zinc blende carborundum, neutral interstitial Li (Li_i), cell size N_atoms = 54 by r2SCAN meta-GGA (remark: doubtful) => net μ_spin per cell 0.239 Bohr magnetons, maximum local spin moment 0.002 Bohr magnetons
InGaS3 (#8), (010) surface plane, 7.6 Å thick layer by HSE06@PBE => ionization energy 6.99 eV
Al3InP4 (#215) by DFT (PBE) => formation energy from the elements -0.52 eV/atom
Ag4WO4 (#139), (001) surface plane, 9.7 Å thick layer by r2SCAN meta-GGA => surface energy 0.32 J/m^2
TaNb3Co8 (#160), Fe substitutional on Co (FeCo) (site 1 of 4), 12.5% Fe-doped by DFT (PBE) => mean density of states in a window of roughly ±0.4 eV centred on EF 1.438 states/eV per atom, spin polarization near EF -7.16 %, net μ_spin per cell 2.636 Bohr magnetons, maximum local spin moment 1.366 Bohr magnetons
Sb, (0001) film, about 11 Å thick, with As for the outermost Sb by DFT (PBE) => workfunction 4.97 eV
CaLiAs (#189), (10-10) surface plane, 18.6 Å thick layer by r2SCAN meta-GGA => electron affinity 1.83 eV
Al5P4As (#82), (100) surface plane, 13.1 Å thick layer by PBE+D3(BJ) (remark: doubtful: it includes the strain energy of another functional's geometry) => surface energy 1.72 J/m^2
Ge3Si13 (Pm), neutral Si vacancy (site 10 of 13), 32-atom cell, Si-rich by DFT (PBE) => defect formation energy 3.15 eV
ScAlN2 (#156), (11-20) surface plane, 8.3 Å thick layer by revPBE => ionization energy 3.91 eV
WMo2S2Se4 (#8), two-dimensional crystal, 1 layer thick by PBE+D3(BJ) => ionization energy 5.37 eV
InAl4GaN6 (#8) by DFT (PBEsol) => isotropic shear modulus μ (Hill approximation) 101.5 GPa, polycrystalline Young's modulus (Hill) 257.5 GPa, ω_max(Γ) of the simulation cell 795.2 1/cm, excess enthalpy over a mechanical mixture of Cm InGa5N6 and Cm InAl5N6 -4.409 meV/atom
SnGe3S2Se2 (#6), two-dimensional crystal, 1 layer thick by rVV10 => ⟨dNN⟩ 2.533 Å, distance between the outermost atomic planes 2.736 Å, lattice constant a 4.363 Å, unit-cell edge length b 7.939 Å
xenotime-type scandium orthoarsenate, (110) surface plane, 4.8 Å thick layer by DFT-LDA => theoretical minimum direct band gap 2.982 eV
InGaAl2O6 (Cm), neutral Al vacancy (6-fold site), 30-atom cell by vdW-DF2 => net μ_spin per cell 3 Bohr magnetons, maximum local spin moment 0.689 Bohr magnetons
nickel (Ni), (001) surface plane, 21.1 Å thick layer by DFT (PBEsol) => total magnetic moment per atom 0.63 μ_B/atom